First-principles data

Crystal	Space group	Theory	net magnetic moment μ [μB per atom]
Ba<sub>6</sub>As<sub>3</sub>Se	P2<sub>1</sub>/c	r2SCAN+rVV10	0.1
Ti<sub>3</sub>CoNi<sub>2</sub>	P-3m1	DFT (r2SCAN)	0.2
AuVS<sub>2</sub>	R-3m	DFT (r2SCAN)	0.0
Zr<sub>4</sub>NiSn	P4/mcc	DFT (r2SCAN)	0.0
Y<sub>3</sub>FeNi<sub>8</sub>	R-3m	DFT (r2SCAN)	0.4
CuMn(PO<sub>4</sub>)<sub>2</sub>	P2<sub>1</sub>/m	r2SCAN+U	0.3
Sr<sub>6</sub>PdAu	R-3	DFT (r2SCAN)	0.0
GdPd	Cmcm	DFT (r2SCAN)	3.7
Cr<sub>2</sub>CoPt<sub>9</sub>	P4/mmm	DFT (r2SCAN)	0.0
Hg3RuF6	P-31m	DFT (r2SCAN)	0.0
NpMoC2	Pnma	DFT (r2SCAN)	0.0
Na(NO3)2(O2)	P-1	r2SCAN+rVV10	0.0